Calculated properties

amorphous In-Zn oxide (In:Zn = 1:3), Zn atom (bonded to 4 O; 3.37 Å from the defect) at an O vacancy holding one H (charge -1; as H on metal; the missing O was bonded to 1 In and 3 Zn; nearest metals In at 1.4 Å, Zn at 1.8 Å, Zn at 2.1 Å, Zn at 2.7 Å and Zn at 3.3 Å); LAK on r2SCAN geometries (remark: such values missed their lab check; a learned potential made the glass; it may ionize in a larger cell; metals trap two of the electrons, and in HSE06 such forms are almost never as stable as charge +1); ⁶⁷Zn quadrupolar coupling constant C_Q 19.4 MHz
Nb, substitutional Pt dopant; RPBE (remark: the same calculation in PBEsol missed its lab check); trace of the relaxation volume tensor -4.4 Å³; rate of change of formation energy with (110) in-plane biaxial tensile strain 23 meV/%; strain derivative of the defect formation energy under uniaxial tension along [100] 13 meV/%
InGaZnO$_{4}$ in the amorphous phase, O atom (neighbours Zn at 1.86 Å (which has 3 O), In at 2.04 Å (5 O), In at 2.10 Å (5 O); 3.3 Å from the defect) at an O vacancy (charge +2; the missing O was bonded to 2 In and 1 Ga; nearest metals In at 2.3 Å, Ga at 2.9 Å, In at 3.0 Å, Ga at 3.7 Å and Ga at 3.8 Å), spectrum broadened by 1 eV, photon energies calibrated using the experimental ZnO peak; r2SCAN with a full core hole (remark: not checked against measurements; a learned potential made the glass); oxygen K-edge photoabsorption cross section at peak 1 of 4 0.91 Mb; peak absorption cross section at the oxygen K edge (2nd peak out of 4) 0.74 Mb; O K-edge XANES intensity at the top of peak 3 of 4 (as a cross section) 0.80 Mb; O K-edge NEXAFS peak height (absolute cross section, 4th of 4 peaks) 0.38 Mb
HBr adsorbed on bare α-MoO3(010), coverage 0.77 per nm², intact; HSE06-D3//r2SCAN+rVV10 (remark: not checked against measurements); ΔE$_{ads}$ (negative means binding) -0.21 eV